Task: estimate the r²SCAN result for gallium antimonate (GaSbO4) (P21/c) (T = 600 K).
Answer: 50% quantile of the κL-weighted phonon frequency distribution for a 100 nm grain size 120 cm-1 and 90% quantile of the κL-weighted phonon frequency distribution for a 100 nm grain size 310 cm-1

Task: estimate the r²SCAN result for LiScS2 (R-3m) (at 300 K).
Answer: 50% quantile of the κL-weighted phonon frequency distribution for a 100 nm grain size 119 cm-1 and 90% quantile of the κL-weighted phonon frequency distribution for a 100 nm grain size 289 cm-1

Q: What does r²SCAN give for neodymium oxyselenide (Nd2O2Se) (P-3m1) (T = 300 K)?
A: The 50% quantile of the κL-weighted phonon frequency distribution for a 100 nm grain size is 89 cm-1 and the 90% quantile of the κL-weighted phonon frequency distribution for a 100 nm grain size is 141 cm-1.

Task: estimate the r2SCAN+U result for MnO8S2Sr (R-3) (T = 300 K).
Answer: 50% quantile of the κL-weighted phonon frequency distribution for a 100 nm grain size 70 cm-1 and 90% quantile of the κL-weighted phonon frequency distribution for a 100 nm grain size 185 cm-1

Q: What does r2SCAN+U give for K2NiF4-type MnO4Sr2 (T = 600 K)?
A: The 50% quantile of the κL-weighted phonon frequency distribution for a 100 nm grain size is 106 cm-1 and the 90% quantile of the κL-weighted phonon frequency distribution for a 100 nm grain size is 405 cm-1.

Task: estimate the r2SCAN+U result for Cr2O6Te (P42/mnm) (T = 600 K).
Answer: 50% quantile of the κL-weighted phonon frequency distribution for a 100 nm grain size 133 cm-1 and 90% quantile of the κL-weighted phonon frequency distribution for a 100 nm grain size 323 cm-1

Task: estimate the r²SCAN result for CdMg6O8Zn (P4/mmm) (T = 600 K).
Answer: 50% quantile of the κL-weighted phonon frequency distribution for a 100 nm grain size 119 cm-1 and 90% quantile of the κL-weighted phonon frequency distribution for a 100 nm grain size 396 cm-1

Q: What does r²SCAN give for O11P3RuSi (R-3c) (T = 300 K)?
A: The 50% quantile of the κL-weighted phonon frequency distribution for a 100 nm grain size is 67 cm-1 and the 90% quantile of the κL-weighted phonon frequency distribution for a 100 nm grain size is 215 cm-1.

Q: What does r2SCAN+U give for F6SiV (R-3) (T = 600 K)?
A: The 50% quantile of the κL-weighted phonon frequency distribution for a 100 nm grain size is 75 cm-1 and the 90% quantile of the κL-weighted phonon frequency distribution for a 100 nm grain size is 273 cm-1.

Task: estimate the r²SCAN result for AgAl3As2Se2 (P-4m2) (T = 600 K).
Answer: 50% quantile of the κL-weighted phonon frequency distribution for a 100 nm grain size 90 cm-1 and 90% quantile of the κL-weighted phonon frequency distribution for a 100 nm grain size 355 cm-1

Q: What does r²SCAN give for Cs4H10Mg3 (Cmce) (T = 300 K)?
A: The 50% quantile of the κL-weighted phonon frequency distribution for a 100 nm grain size is 37 cm-1 and the 90% quantile of the κL-weighted phonon frequency distribution for a 100 nm grain size is 74 cm-1.

Q: What does r²SCAN give for AlO3Sn (P-31m) (T = 600 K)?
A: The 50% quantile of the κL-weighted phonon frequency distribution for a 100 nm grain size is 84 cm-1 and the 90% quantile of the κL-weighted phonon frequency distribution for a 100 nm grain size is 330 cm-1.